Calculated properties

At the MACE-MPA-0+D3(BJ) (machine-learned potential) level, CaZn3O4 (R-3m) shows a shear modulus (Hill average) of 54.73 GPa, a Young's modulus (Hill average) of 147.3 GPa, an elastic constant C11 of 242.7 GPa, an elastic constant C12 of 128.4 GPa, an elastic constant C13 of 107.6 GPa and an elastic constant C33 of 262.9 GPa. According to GGA-PBEsol, Sr$_{2}$AlNbO$_{6}$ (strontium aluminum niobate) (#87) (remark: doubtful) has a shear modulus (Hill average) of 99.78 GPa, a Young's modulus (Hill average) of 252.5 GPa, an elastic constant C44 of 93.22 GPa, a Poisson's ratio (Hill average) of 0.266, a longitudinal speed of sound in a polycrystal of 7.509 km/s and a transverse speed of sound in a polycrystal of 4.243 km/s. At the GGA-PBEsol level, Li$_{2}$MgSnSe$_{2}$Te$_{2}$ (#5) shows a shear modulus (Hill average) of 10.93 GPa, a Young's modulus (Hill average) of 29.29 GPa, a Poisson's ratio (Hill average) of 0.340, a longitudinal speed of sound in a polycrystal of 3.276 km/s and a transverse speed of sound in a polycrystal of 1.615 km/s. According to MACE-MPA-0 (machine-learned potential), LaSc$_{2}$NC$_{2}$ (#164) has a shear modulus (Hill average) of 67.65 GPa, a Young's modulus (Hill average) of 173.9 GPa, an elastic constant C11 of 211.4 GPa, an elastic constant C12 of 82.38 GPa, an elastic constant C13 of 92.04 GPa and an elastic constant C33 of 272.5 GPa. According to GGA-PBEsol, KNaMg2Bi2 (P4mm) has a shear modulus (Hill average) of 11.98 GPa, a Young's modulus (Hill average) of 30.55 GPa, an elastic constant C11 of 53.85 GPa, an elastic constant C12 of 7.10 GPa and an elastic constant C13 of 13.61 GPa. At the GGA-PBEsol level, ordered Cd$_{0.5}$Hg$_{0.25}$Zn$_{0.25}$Te (#6) shows a shear modulus (Hill average) of 15.78 GPa, a Young's modulus (Hill average) of 42.19 GPa, a highest zone-centre vibration of the computed cell of 165.5 cm⁻¹, an energy of mixing from Cd3ZnTe4 and Hg3ZnTe4 in the Amm2 structure of 1.341 meV/atom, a Poisson's ratio (Hill average) of 0.337 and a longitudinal speed of sound in a polycrystal of 3.173 km/s. At the PET-OMAD-S (machine-learned potential) level, Ti$_{2}$TaSb (#123) shows a shear modulus (Hill average) of 50.82 GPa, a Young's modulus (Hill average) of 134.8 GPa, an elastic constant C11 of 173.4 GPa, an elastic constant C12 of 120.8 GPa, an elastic constant C13 of 84.64 GPa and an elastic constant C33 of 237.8 GPa. At the MACE-MPA-0 (machine-learned potential) level, BaRh$_{2}$Sb (#166) shows a shear modulus (Hill average) of 31.10 GPa, a Young's modulus (Hill average) of 80.25 GPa, an elastic constant C11 of 138.0 GPa, an elastic constant C12 of 58.19 GPa, an elastic constant C13 of 32.07 GPa and an elastic constant C33 of 82.07 GPa. At the GFN1-xTB (tight binding) level, Cu$_{2}$ZnCl$_{4}$ (#121) shows a shear modulus (Hill average) of 6.98 GPa, a Young's modulus (Hill average) of 18.87 GPa, an elastic constant C11 of 24.08 GPa, an elastic constant C12 of 17.27 GPa and an elastic constant C13 of 19.88 GPa. According to GGA-PBEsol, Co2P2SeS (P21) has a shear modulus (Hill average) of 127.8 GPa, a Young's modulus (Hill average) of 305.8 GPa, a highest zone-centre vibration of the computed cell of 439.0 cm⁻¹, an energy of mixing from CoPSe and CoPS in the P213 structure of 15.81 meV/atom, a Poisson's ratio (Hill average) of 0.197 and a longitudinal speed of sound in a polycrystal of 7.501 km/s. At the GGA-PBEsol level, CuInSnTe$_{4}$ (#82) shows a shear modulus (Hill average) of 15.66 GPa, a Young's modulus (Hill average) of 39.23 GPa, an elastic constant C11 of 39.23 GPa, an elastic constant C12 of 17.15 GPa, an elastic constant C13 of 20.97 GPa and an elastic constant C33 of 41.83 GPa. At the GGA-PBEsol level, Rb$_{2}$NaRhI$_{2}$Br$_{4}$ (#12) shows a shear modulus (Hill average) of 4.80 GPa, a Young's modulus (Hill average) of 12.36 GPa, a highest zone-centre vibration of the computed cell of 248.5 cm⁻¹, a Poisson's ratio (Hill average) of 0.287, a longitudinal speed of sound in a polycrystal of 1.946 km/s and a transverse speed of sound in a polycrystal of 1.064 km/s. At the GGA-PBEsol level, In$_{3}$Ga$_{2}$Al$_{2}$Sb$_{7}$ (#119) shows a shear modulus (Hill average) of 24.82 GPa, a Young's modulus (Hill average) of 63.41 GPa, an elastic constant C11 of 85.01 GPa, an elastic constant C12 of 21.77 GPa, an elastic constant C13 of 36.12 GPa and an elastic constant C33 of 69.38 GPa. At the MACE-MPA-0 (machine-learned potential) level, Na2ScAsS4 (P2/m) shows a shear modulus (Hill average) of 30.01 GPa, a Young's modulus (Hill average) of 74.26 GPa, a Poisson's ratio (Hill average) of 0.237, a longitudinal speed of sound in a polycrystal of 5.420 km/s, a transverse speed of sound in a polycrystal of 3.181 km/s and an elastic Debye temperature of 383.1 K. According to PET-MAD-S 1.6 (machine-learned potential), Ba$_{4}$H$_{4}$IBr$_{3}$ (#107) has a shear modulus (Hill average) of 16.85 GPa, a Young's modulus (Hill average) of 42.39 GPa, an elastic constant C11 of 63.69 GPa, an elastic constant C12 of 13.82 GPa, an elastic constant C13 of 20.97 GPa and an elastic constant C33 of 33.07 GPa. At the SevenNet-0 (machine-learned potential) level, LaNb2Ru3 (P4/mmm) shows a shear modulus (Hill average) of 13.83 GPa, a Young's modulus (Hill average) of 40.37 GPa, an elastic constant C11 of 204.6 GPa, an elastic constant C12 of 158.4 GPa, an elastic constant C13 of 140.2 GPa and an elastic constant C33 of 218.4 GPa. At the SevenNet-l3i5 (machine-learned potential) level, LaAuZn$_{2}$Sn (#107) shows a shear modulus (Hill average) of 13.29 GPa, a Young's modulus (Hill average) of 37.34 GPa, an elastic constant C11 of 80.26 GPa, an elastic constant C12 of 46.15 GPa, an elastic constant C13 of 64.43 GPa and an elastic constant C33 of 103.0 GPa. At the MACE-MPA-0 (machine-learned potential) level, Ca$_{2}$Zn$_{3}$O$_{5}$ (#160) shows a shear modulus (Hill average) of 19.31 GPa, a Young's modulus (Hill average) of 54.19 GPa, an elastic constant C11 of 138.9 GPa, an elastic constant C12 of 77.10 GPa, an elastic constant C13 of 62.35 GPa and an elastic constant C33 of 160.8 GPa. According to SevenNet-0 (machine-learned potential), Ni$_{2}$PdSi$_{2}$ (#127) has a shear modulus (Hill average) of 44.19 GPa, a Young's modulus (Hill average) of 122.6 GPa, an elastic constant C11 of 226.5 GPa, an elastic constant C12 of 179.2 GPa, an elastic constant C13 of 139.0 GPa and an elastic constant C33 of 268.7 GPa. At the GGA-PBEsol level, Br6 Li2 P1 Rb1 (R-3) shows a shear modulus (Hill average) of 7.52 GPa, a Young's modulus (Hill average) of 19.10 GPa, an elastic constant C11 of 33.48 GPa, an elastic constant C12 of 9.79 GPa and an elastic constant C13 of 5.73 GPa. At the PET-OMat-S (machine-learned potential) level, FeIr4 (I4/m) (remark: not the ground state) shows a shear modulus (Hill average) of 194.0 GPa, a Young's modulus (Hill average) of 454.7 GPa, an elastic constant C11 of 458.6 GPa, an elastic constant C12 of 115.3 GPa, an elastic constant C13 of 137.9 GPa and an elastic constant C33 of 384.2 GPa. At the PET-MAD-S 1.6 (machine-learned potential) level, BaScPd$_{2}$Ga$_{2}$ (#164) shows a shear modulus (Hill average) of 24.26 GPa, a Young's modulus (Hill average) of 64.61 GPa, an elastic constant C11 of 122.8 GPa, an elastic constant C12 of 61.31 GPa, an elastic constant C13 of 38.71 GPa and an elastic constant C33 of 77.50 GPa. According to GFN1-xTB (tight binding), NaAg$_{4}$Br$_{5}$ (#139) has a shear modulus (Hill average) of 10.46 GPa, a Young's modulus (Hill average) of 29.26 GPa, an elastic constant C11 of 58.35 GPa, an elastic constant C12 of 48.06 GPa and an elastic constant C13 of 33.80 GPa. At the PET-OMAD-S (machine-learned potential) level, Mo4SnPb3O16 (R3) shows a shear modulus (Hill average) of 14.98 GPa, a Young's modulus (Hill average) of 37.10 GPa, a highest zone-centre vibration of the computed cell of 898.8 cm⁻¹, an energy of mixing from MoSnO4 and MoPbO4 in the P213 structure of -0.982 meV/atom, a Poisson's ratio (Hill average) of 0.238 and a longitudinal speed of sound in a polycrystal of 2.727 km/s. At the LDA level, Ca2MgNSb (P4/mmm) shows a shear modulus (Hill average) of 59.57 GPa, a Young's modulus (Hill average) of 140.8 GPa, an elastic constant C11 of 154.4 GPa, an elastic constant C12 of 18.33 GPa, an elastic constant C13 of 42.91 GPa and an elastic constant C33 of 149.3 GPa. According to SevenNet-0 (machine-learned potential), TiTa$_{5}$C$_{3}$ (#146) has a shear modulus (Hill average) of 74.58 GPa, a Young's modulus (Hill average) of 202.1 GPa, an elastic constant C11 of 352.9 GPa, an elastic constant C12 of 157.3 GPa, an elastic constant C13 of 174.7 GPa and an elastic constant C33 of 376.1 GPa. At the rVV10 level, InGeTe (#166) shows a shear modulus (Hill average) of 15.68 GPa, a Young's modulus (Hill average) of 39.75 GPa, an elastic constant C11 of 59.88 GPa, an elastic constant C12 of 17.77 GPa, an elastic constant C13 of 14.54 GPa and an elastic constant C33 of 45.94 GPa. According to PET-OMat-S (machine-learned potential), NiSc2SiO6 (R-3) has a shear modulus (Hill average) of 71.77 GPa, a Young's modulus (Hill average) of 185.9 GPa, an elastic constant C11 of 303.5 GPa, an elastic constant C12 of 157.2 GPa, an elastic constant C13 of 63.71 GPa and an elastic constant C33 of 228.3 GPa. At the PET-MAD-S 1.6 (machine-learned potential) level, Sc$_{4}$N$_{3}$ (#221) shows a shear modulus (Hill average) of 145.1 GPa, a Young's modulus (Hill average) of 338.8 GPa, an elastic constant C11 of 360.5 GPa, an elastic constant C12 of 74.39 GPa, an elastic constant C44 of 146.5 GPa and a Poisson's ratio (Hill average) of 0.167. At the GGA-PBEsol level, CoP$_{2}$O$_{6}$ (cobalt metaphosphate) (#162) (remark: not the ground state) shows a shear modulus (Hill average) of 110.2 GPa, a Young's modulus (Hill average) of 279.6 GPa, an elastic constant C11 of 495.6 GPa, an elastic constant C12 of 185.5 GPa, an elastic constant C13 of 80.78 GPa and an elastic constant C33 of 261.4 GPa. At the SevenNet-0 (machine-learned potential) level, Sr$_{3}$ZnN (#221) shows a shear modulus (Hill average) of 20.30 GPa, a Young's modulus (Hill average) of 51.60 GPa, an elastic constant C11 of 66.95 GPa, an elastic constant C12 of 22.79 GPa, an elastic constant C44 of 19.20 GPa and a Poisson's ratio (Hill average) of 0.271. According to LDA, LiIrTe$_{2}$ (#164) has a shear modulus (Hill average) of 41.20 GPa, a Young's modulus (Hill average) of 101.0 GPa, an elastic constant C11 of 167.6 GPa, an elastic constant C12 of 59.10 GPa, an elastic constant C13 of 36.85 GPa and an elastic constant C33 of 52.47 GPa.